| compound | symmetry | system | method | remark | average volume per atom [Å³ per atom] |
|---|---|---|---|---|---|
| Ca2NiAu3Ga4 | P-4m2 | +3.6% biaxial strain in the (100) plane | r2SCAN+rVV10 | - | 19.3 |
| CoFe₂Ni | P4/mmm, #123 | biaxial ε∥ = -4.5%, (110) plane | EAM (force field) | doubtful: it relaxed to a cell whose proportions differ from the given one's by over 8% | 10.8 |
| ordered Cs₀.₅Rb₀.₅HCl₂ | I422, #97 | pressure: 1.5 GPa | MACE-MPA-0 (machine-learned potential) | - | 26.8 |
| Ag₂BiIn₅Ni₂ | P3m1, #156 | biaxial ε∥ = +3%, (0001) plane | r2SCAN+rVV10 | - | 21.2 |
| Eu2MgZnAl6 | C222 | - | r²SCAN | - | 21.4 |
| CoPd2 | Immm | +1.5% biaxial strain in the (001) plane | SevenNet-0 (machine-learned potential) | - | 14.4 |
| Al₃PdRh₂Zr₃ | P-62m, #189 | - | r2SCAN-L | - | 17.4 |
| ordered Ba₀.₇₅Ca₀.₂₅O | Cmmm, #65 | - | GGA-PBEsol | - | 18.9 |
| CIrMgMnRu | Pmmm, #47 | - | MACE-MPA-0 (machine-learned potential) | not the ground state | 13.1 |
| Na2CuPS4 | I-42m | - | vdW-DF-cx | - | 22.0 |
| Cd₂Hg₄Se₃Te₃ | P3m1, #156 | - | GGA-PBEsol | - | 31.5 |
| ordered CoAl₀.₅In₀.₅O₄ | P-1, #2 | ferromagnetic (010) planes stacked antiferromagnetically | GGA-PBEsol | - | 9.7 |